one Sc atom on free-standing monolayer 1H-MoSe2 with O in place of one Se of the upper face, at the transition state for passing through / r2SCAN+rVV10 / shortest Sc–Mo interatomic distance 2.63 Å / sheet deformation energy 6.73 eV